Task: estimate the Boltzmann equation in r2SCAN+rVV10, with Hg's mass set to 112.4 result for Hg2ZnSe3 in No. 9 (temperature: 300, mass of: Hg, mass: 112.4).
Answer: mean fractional linewidth ⟨Γ/ω⟩ at T = 300 K from the phonon BTE (r2SCAN, one element assigned a different mass) 10.25 %

Q: What does Boltzmann equation in r2SCAN, with Ga's mass set to 114.8 give for Gd3GaO6 in No. 148 (temperature: 300, mass of: Ga, mass: 114.8)?
A: The mean fractional linewidth ⟨Γ/ω⟩ at T = 300 K from the phonon BTE (r2SCAN, one element assigned a different mass) is 2.90 %, the relative coherence contribution to the lattice thermal conductivity at 300 K (BTE, r2SCAN, one element's mass changed) is 9.00 %, the four-phonon scattering fraction for heat-carrying modes at 300 K from the Boltzmann transport equation with r2SCAN and an altered atomic mass for one element is 4.0 % and the Λ_50 at 300 K (phonon BTE, r2SCAN, mass of one element changed) is 60.5 nm.

Task: estimate the Boltzmann equation in r2SCAN, with Sr's mass set to 137.3 result for SrMn2P2 in No. 139 (temperature: 300, mass of: Sr, mass: 137.3).
Answer: mean fractional linewidth ⟨Γ/ω⟩ at T = 300 K from the phonon BTE (r2SCAN, one element assigned a different mass) 1.23 %, relative coherence contribution to the lattice thermal conductivity at 300 K (BTE, r2SCAN, one element's mass changed) 1.61 %, four-phonon scattering fraction for heat-carrying modes at 300 K from the Boltzmann transport equation with r2SCAN and an altered atomic mass for one element 14.0 % and Λ_50 at 300 K (phonon BTE, r2SCAN, mass of one element changed) 11.7 nm

Task: estimate the Boltzmann equation in r2SCAN+rVV10, with Cu's mass set to 200 result for CuPt2Se4 in P2/m (temperature: 300, mass of: Cu, mass: 200.0).
Answer: mean fractional linewidth ⟨Γ/ω⟩ at T = 300 K from the phonon BTE (r2SCAN, one element assigned a different mass) 1.23 %, relative coherence contribution to the lattice thermal conductivity at 300 K (BTE, r2SCAN, one element's mass changed) 2.66 %, four-phonon scattering fraction for heat-carrying modes at 300 K from the Boltzmann transport equation with r2SCAN and an altered atomic mass for one element 8.1 % and Λ_50 at 300 K (phonon BTE, r2SCAN, mass of one element changed) 131.7 nm

Q: What does Boltzmann equation in r2SCAN, with Hg's mass set to 112.4 give for ordered Hg0.75Cd0.25Te in No. 215 (temperature: 300, mass of: Hg, mass: 112.4)?
A: The mean fractional linewidth ⟨Γ/ω⟩ at T = 300 K from the phonon BTE (r2SCAN, one element assigned a different mass) is 7.73 %, the relative coherence contribution to the lattice thermal conductivity at 300 K (BTE, r2SCAN, one element's mass changed) is 10.13 %, the four-phonon scattering fraction for heat-carrying modes at 300 K from the Boltzmann transport equation with r2SCAN and an altered atomic mass for one element is 40.6 % and the Λ_50 at 300 K (phonon BTE, r2SCAN, mass of one element changed) is 28.1 nm.

Task: estimate the Boltzmann equation in r2SCAN, with Li's mass set to 1 result for tavorite lithium manganese hydroxyphosphate (temperature: 300, mass of: Li, mass: 1.0).
Answer: mean fractional linewidth ⟨Γ/ω⟩ at T = 300 K from the phonon BTE (r2SCAN, one element assigned a different mass) 2.00 %, relative coherence contribution to the lattice thermal conductivity at 300 K (BTE, r2SCAN, one element's mass changed) 5.08 %, four-phonon scattering fraction for heat-carrying modes at 300 K from the Boltzmann transport equation with r2SCAN and an altered atomic mass for one element 9.4 % and Λ_50 at 300 K (phonon BTE, r2SCAN, mass of one element changed) 31.9 nm

Task: estimate the Boltzmann equation in r2SCAN, with Pt's mass set to 72.6 result for NiPtF6 in No. 148 (temperature: 300, mass of: Pt, mass: 72.6).
Answer: mean fractional linewidth ⟨Γ/ω⟩ at T = 300 K from the phonon BTE (r2SCAN, one element assigned a different mass) 2.18 %, relative coherence contribution to the lattice thermal conductivity at 300 K (BTE, r2SCAN, one element's mass changed) 2.93 %, four-phonon scattering fraction for heat-carrying modes at 300 K from the Boltzmann transport equation with r2SCAN and an altered atomic mass for one element 7.8 % and Λ_50 at 300 K (phonon BTE, r2SCAN, mass of one element changed) 35.2 nm

Task: estimate the Boltzmann equation in r2SCAN+rVV10, with Sn's mass set to 12 result for Gd2SnI2 in No. 166 (temperature: 300, mass of: Sn, mass: 12.0).
Answer: mean fractional linewidth ⟨Γ/ω⟩ at T = 300 K from the phonon BTE (r2SCAN, one element assigned a different mass) 1.10 %, relative coherence contribution to the lattice thermal conductivity at 300 K (BTE, r2SCAN, one element's mass changed) 1.39 %, four-phonon scattering fraction for heat-carrying modes at 300 K from the Boltzmann transport equation with r2SCAN and an altered atomic mass for one element 14.0 % and Λ_50 at 300 K (phonon BTE, r2SCAN, mass of one element changed) 31.7 nm

Task: estimate the Boltzmann equation in r2SCAN, with Al's mass set to 45 result for alpha-pentalithium aluminate (temperature: 300, mass of: Al, mass: 45.0).
Answer: mean fractional linewidth ⟨Γ/ω⟩ at T = 300 K from the phonon BTE (r2SCAN, one element assigned a different mass) 1.97 %, relative coherence contribution to the lattice thermal conductivity at 300 K (BTE, r2SCAN, one element's mass changed) 11.36 %, four-phonon scattering fraction for heat-carrying modes at 300 K from the Boltzmann transport equation with r2SCAN and an altered atomic mass for one element 3.5 % and Λ_50 at 300 K (phonon BTE, r2SCAN, mass of one element changed) 35.0 nm

Task: estimate the Boltzmann equation in r2SCAN, with Te's mass set to 50 result for La3GaTe2 in No. 12 (temperature: 300, mass of: Te, mass: 50.0).
Answer: mean fractional linewidth ⟨Γ/ω⟩ at T = 300 K from the phonon BTE (r2SCAN, one element assigned a different mass) 0.85 %, relative coherence contribution to the lattice thermal conductivity at 300 K (BTE, r2SCAN, one element's mass changed) 1.90 %, four-phonon scattering fraction for heat-carrying modes at 300 K from the Boltzmann transport equation with r2SCAN and an altered atomic mass for one element 8.8 % and Λ_50 at 300 K (phonon BTE, r2SCAN, mass of one element changed) 57.8 nm

Q: What does Boltzmann equation in r2SCAN, with O's mass set to 64 give for La3GdO in No. 221 (temperature: 300, mass of: O, mass: 64.0)?
A: The mean fractional linewidth ⟨Γ/ω⟩ at T = 300 K from the phonon BTE (r2SCAN, one element assigned a different mass) is 1.40 %, the relative coherence contribution to the lattice thermal conductivity at 300 K (BTE, r2SCAN, one element's mass changed) is 2.00 %, the four-phonon scattering fraction for heat-carrying modes at 300 K from the Boltzmann transport equation with r2SCAN and an altered atomic mass for one element is 10.0 % and the Λ_50 at 300 K (phonon BTE, r2SCAN, mass of one element changed) is 21.0 nm.

Task: estimate the Boltzmann equation in r2SCAN+rVV10, with C's mass set to 60 result for Hf6PtC4 in Cmcm (temperature: 300, mass of: C, mass: 60.0).
Answer: mean fractional linewidth ⟨Γ/ω⟩ at T = 300 K from the phonon BTE (r2SCAN, one element assigned a different mass) 0.39 %, relative coherence contribution to the lattice thermal conductivity at 300 K (BTE, r2SCAN, one element's mass changed) 1.83 %, four-phonon scattering fraction for heat-carrying modes at 300 K from the Boltzmann transport equation with r2SCAN and an altered atomic mass for one element 2.4 % and Λ_50 at 300 K (phonon BTE, r2SCAN, mass of one element changed) 60.5 nm

Task: estimate the Boltzmann equation in r2SCAN, with Cr's mass set to 101.1 result for Y3CrO6 in No. 148 (temperature: 300, grain: 20, mass of: Cr, mass: 101.1).
Answer: mean fractional linewidth ⟨Γ/ω⟩ at T = 300 K from the phonon BTE (r2SCAN, one element assigned a different mass) 1.27 %, relative coherence contribution to the lattice thermal conductivity at 300 K (BTE, r2SCAN, one element's mass changed) 3.42 %, four-phonon scattering fraction for heat-carrying modes at 300 K from the Boltzmann transport equation with r2SCAN and an altered atomic mass for one element 1.9 % and Λ_50 at 300 K (phonon BTE, r2SCAN, mass of one element changed) 104.5 nm

Q: What does Boltzmann equation in r2SCAN+rVV10, with As's mass set to 121.8 give for BiAsTe3 in No. 160 (temperature: 300, mass of: As, mass: 121.8) (remark: relaxed again to a volume 9% larger than its try's)?
A: The mean fractional linewidth ⟨Γ/ω⟩ at T = 300 K from the phonon BTE (r2SCAN, one element assigned a different mass) is 12.96 %.

Q: What does Boltzmann equation in r2SCAN, with Sb's mass set to 180.9 give for GdTiSbO6 in No. 149 (temperature: 300, mass of: Sb, mass: 180.9)?
A: The mean fractional linewidth ⟨Γ/ω⟩ at T = 300 K from the phonon BTE (r2SCAN, one element assigned a different mass) is 1.73 %, the relative coherence contribution to the lattice thermal conductivity at 300 K (BTE, r2SCAN, one element's mass changed) is 3.36 %, the four-phonon scattering fraction for heat-carrying modes at 300 K from the Boltzmann transport equation with r2SCAN and an altered atomic mass for one element is 4.2 % and the Λ_50 at 300 K (phonon BTE, r2SCAN, mass of one element changed) is 37.7 nm.

Q: What does Boltzmann equation in r2SCAN+rVV10, with Se's mass set to 200.6 give for Si2Se in No. 63 (temperature: 300, mass of: Se, mass: 200.6)?
A: The mean fractional linewidth ⟨Γ/ω⟩ at T = 300 K from the phonon BTE (r2SCAN, one element assigned a different mass) is 0.67 %, the relative coherence contribution to the lattice thermal conductivity at 300 K (BTE, r2SCAN, one element's mass changed) is 0.30 %, the four-phonon scattering fraction for heat-carrying modes at 300 K from the Boltzmann transport equation with r2SCAN and an altered atomic mass for one element is 11.5 % and the Λ_50 at 300 K (phonon BTE, r2SCAN, mass of one element changed) is 39.8 nm.

Task: estimate the Boltzmann equation in r2SCAN, with Au's mass set to 127.6 result for Y5AuTe4 in I4/m (temperature: 300, mass of: Au, mass: 127.6).
Answer: mean fractional linewidth ⟨Γ/ω⟩ at T = 300 K from the phonon BTE (r2SCAN, one element assigned a different mass) 0.93 %, relative coherence contribution to the lattice thermal conductivity at 300 K (BTE, r2SCAN, one element's mass changed) 2.57 %, four-phonon scattering fraction for heat-carrying modes at 300 K from the Boltzmann transport equation with r2SCAN and an altered atomic mass for one element 11.9 % and Λ_50 at 300 K (phonon BTE, r2SCAN, mass of one element changed) 26.6 nm

Q: What does Boltzmann equation in r2SCAN, with Te's mass set to 18 give for Sc2GeTe in R-3m (temperature: 300, mass of: Te, mass: 18.0)?
A: The mean fractional linewidth ⟨Γ/ω⟩ at T = 300 K from the phonon BTE (r2SCAN, one element assigned a different mass) is 0.64 %, the relative coherence contribution to the lattice thermal conductivity at 300 K (BTE, r2SCAN, one element's mass changed) is 0.73 %, the four-phonon scattering fraction for heat-carrying modes at 300 K from the Boltzmann transport equation with r2SCAN and an altered atomic mass for one element is 8.8 % and the Λ_50 at 300 K (phonon BTE, r2SCAN, mass of one element changed) is 32.5 nm.

Q: What does Boltzmann equation in r2SCAN+rVV10, with Hg's mass set to 112.4 give for HgGaSbTe in R3m (temperature: 300, mass of: Hg, mass: 112.4)?
A: The mean fractional linewidth ⟨Γ/ω⟩ at T = 300 K from the phonon BTE (r2SCAN, one element assigned a different mass) is 4.10 %, the relative coherence contribution to the lattice thermal conductivity at 300 K (BTE, r2SCAN, one element's mass changed) is 3.00 %, the four-phonon scattering fraction for heat-carrying modes at 300 K from the Boltzmann transport equation with r2SCAN and an altered atomic mass for one element is 33.0 % and the Λ_50 at 300 K (phonon BTE, r2SCAN, mass of one element changed) is 15.5 nm.

Task: estimate the Boltzmann equation in r2SCAN+rVV10, with Hg's mass set to 114.8 result for HgInAsSe in R3m (temperature: 300, mass of: Hg, mass: 114.8).
Answer: mean fractional linewidth ⟨Γ/ω⟩ at T = 300 K from the phonon BTE (r2SCAN, one element assigned a different mass) 5.70 %, relative coherence contribution to the lattice thermal conductivity at 300 K (BTE, r2SCAN, one element's mass changed) 5.00 %, four-phonon scattering fraction for heat-carrying modes at 300 K from the Boltzmann transport equation with r2SCAN and an altered atomic mass for one element 41.0 % and Λ_50 at 300 K (phonon BTE, r2SCAN, mass of one element changed) 12.9 nm

Q: What does Boltzmann equation in r2SCAN, with O's mass set to 48 give for molybdenum sesquioxide in No. 167 (temperature: 300, mass of: O, mass: 48.0)?
A: The mean fractional linewidth ⟨Γ/ω⟩ at T = 300 K from the phonon BTE (r2SCAN, one element assigned a different mass) is 0.32 %, the relative coherence contribution to the lattice thermal conductivity at 300 K (BTE, r2SCAN, one element's mass changed) is 0.84 %, the four-phonon scattering fraction for heat-carrying modes at 300 K from the Boltzmann transport equation with r2SCAN and an altered atomic mass for one element is 2.0 % and the Λ_50 at 300 K (phonon BTE, r2SCAN, mass of one element changed) is 45.2 nm.

Q: What does Boltzmann equation in r2SCAN+rVV10, with Cd's mass set to 200.6 give for Hg2CdTe3 in No. 9 (temperature: 300, mass of: Cd, mass: 200.6)?
A: The mean fractional linewidth ⟨Γ/ω⟩ at T = 300 K from the phonon BTE (r2SCAN, one element assigned a different mass) is 5.80 %, the four-phonon scattering fraction for heat-carrying modes at 300 K from the Boltzmann transport equation with r2SCAN and an altered atomic mass for one element is 49.9 % and the Λ_50 at 300 K (phonon BTE, r2SCAN, mass of one element changed) is 9.7 nm.

Task: estimate the Boltzmann equation in r2SCAN, with Ba's mass set to 34 result for BaY2NiO5 in No. 71 (temperature: 300, mass of: Ba, mass: 34.0).
Answer: mean fractional linewidth ⟨Γ/ω⟩ at T = 300 K from the phonon BTE (r2SCAN, one element assigned a different mass) 4.31 %, relative coherence contribution to the lattice thermal conductivity at 300 K (BTE, r2SCAN, one element's mass changed) 14.12 %, four-phonon scattering fraction for heat-carrying modes at 300 K from the Boltzmann transport equation with r2SCAN and an altered atomic mass for one element 11.4 % and Λ_50 at 300 K (phonon BTE, r2SCAN, mass of one element changed) 12.1 nm

Q: What does Boltzmann equation in r2SCAN, with O's mass set to 157 give for V8O in No. 136 (temperature: 300, mass of: O, mass: 157.0)?
A: The mean fractional linewidth ⟨Γ/ω⟩ at T = 300 K from the phonon BTE (r2SCAN, one element assigned a different mass) is 0.38 %, the relative coherence contribution to the lattice thermal conductivity at 300 K (BTE, r2SCAN, one element's mass changed) is 1.25 %, the four-phonon scattering fraction for heat-carrying modes at 300 K from the Boltzmann transport equation with r2SCAN and an altered atomic mass for one element is 4.8 % and the Λ_50 at 300 K (phonon BTE, r2SCAN, mass of one element changed) is 35.8 nm.

Task: estimate the Boltzmann equation in r2SCAN, with As's mass set to 127.6 result for Gd3As2Te in No. 164 (temperature: 300, mass of: As, mass: 127.6).
Answer: mean fractional linewidth ⟨Γ/ω⟩ at T = 300 K from the phonon BTE (r2SCAN, one element assigned a different mass) 0.38 %, relative coherence contribution to the lattice thermal conductivity at 300 K (BTE, r2SCAN, one element's mass changed) 0.62 %, four-phonon scattering fraction for heat-carrying modes at 300 K from the Boltzmann transport equation with r2SCAN and an altered atomic mass for one element 11.2 % and Λ_50 at 300 K (phonon BTE, r2SCAN, mass of one element changed) 46.7 nm

Q: What does Boltzmann equation in r2SCAN, with Ge's mass set to 28.1 give for Cr4GeS8 in No. 216 (temperature: 300, mass of: Ge, mass: 28.1)?
A: The mean fractional linewidth ⟨Γ/ω⟩ at T = 300 K from the phonon BTE (r2SCAN, one element assigned a different mass) is 0.59 %, the relative coherence contribution to the lattice thermal conductivity at 300 K (BTE, r2SCAN, one element's mass changed) is 1.33 %, the four-phonon scattering fraction for heat-carrying modes at 300 K from the Boltzmann transport equation with r2SCAN and an altered atomic mass for one element is 2.5 % and the Λ_50 at 300 K (phonon BTE, r2SCAN, mass of one element changed) is 145.6 nm.